DFT results

compound & case & method & remark & result \\
\hline
TiN (100), bare & dicarbonyl(cyclopentadienyl)(ethyl)ruthenium adsorbed on a full inhibitor layer of aniline (bound by aniline → C6H6N* + ½ H2; 4.5 per nm²), less one molecule per cell,, 1.78 nm² cell & r²SCAN+rVV10 & - & d$_{min}$(O_molecule–H_inhibitor) 2.14 Å; shortest distance from the molecule's O to the surface's Ti 2.25 Å; elevation of the precursor's Ru above the highest non-hydrogen atom of the undisturbed layer -1.2 Å; net QTAIM (Bader) charge of the adsorbed species -0.09 e \\
a-SiO$_2$ (4.1 OH/nm²) & reaction O-H* + Co(iPr-amd)2 → O-Co(iPr-amd)* + HiPr-amd (Co(iPr-amd)2 = bis(N,N'-diisopropylacetamidinato)cobalt) at a full inhibitor layer of (dimethylamino)trimethylsilane (bound by SiMe3(NMe2) + H* → SiC3H9* + C2H7N; 2.8 per nm²), 1.45 nm² cell & HSE06-D3(BJ)//r²SCAN+rVV10 & not checked against measurements; a higher saddle may lie on the way; from a constrained structure, not a true saddle; one patch of a glass that a learned potential made; the slab has a lower form; the true top may be higher & apparent activation energy relative to the separated reactants 1.78 eV; activation energy from the adsorbed state 2.64 eV; ΔE$_{TS}$, inhibited minus uninhibited surface, each at its best site 2.75 eV \\
bare (110) face of tungsten & reaction Mo(cht)(CO)3 → Mo(cht)(CO)2* + CO* (Mo(cht)(CO)3 = tricarbonyl(cycloheptatriene)molybdenum) at a full inhibitor layer of butylphosphonic acid (bound by BuPO3H2 → PC4H10O3* + ½ H2; 5.4 per nm²), 1.48 nm² cell & optB88-vdW//r²SCAN+rVV10 & not checked against measurements; a structure isn't fully relaxed; from a constrained structure, not a true saddle & apparent activation energy relative to the separated reactants 8.01 eV; activation energy from the adsorbed state 8.82 eV; ΔE$_{TS}$, inhibited minus uninhibited surface, each at its best site 12.83 eV \\
Ru(dmpd)2-dosed a-HfO$_2$, 6.7 OH/nm², i.e. O-H* + Ru(dmpd)2 → O-Ru(dmpd)* + Hdmpd & reaction Ru(dmpd)* + H2 → RuH(dmpd)* + H* (with that H on an atom that held the fragment), 1.19 nm² cell & optB88-vdW//r²SCAN+rVV10 & not checked against measurements; one patch of a glass that a learned potential made; the precursor's own reaction is doubtful; the product is barely a minimum & ΔE$_{rxn}$ (separated reactants → adsorbed products) 0.65 eV \\
Ru(0001), with a quarter layer of O in hcp hollows (2×2) & reaction Ru(EtCp)2 → C14H17Ru* + H* (by C-H scission, on the surface's metal atoms; Ru(EtCp)2 = bis(ethylcyclopentadienyl)ruthenium) at a full inhibitor layer of aniline (bound by aniline → C6H6N* + ½ H2; 4.0 per nm²), 1.76 nm² cell & r²SCAN+rVV10 & - & q$_{Bader}$ of the reacting C atom at the transition state -0.15 e; q$_{Bader}$ of the reacting H atom at the transition state -0.05 e \\
bare Cu(110) & reaction C4H9S* → C4H9* + S* at a full inhibitor layer of butanethiol (bound by BuSH → C4H9S* + ½ H2; 5.6 per nm²), 1.08 nm² cell & transition-state theory on r²SCAN+rVV10 & this method missed its lab check on layers' densities and losses; other bonds change too; with estimated vibrations & activation energy of the forward reaction from the local Arrhenius slope at 250 °C 0.95 eV; forward Arrhenius parameter lg(A/s⁻¹) at 250 °C 13.5; log10(k$_f$/s⁻¹) at 250 °C 4.4; log10 of the forward turnover frequency in s⁻¹ at 250 °C, neglecting the reverse reaction 4.4 \\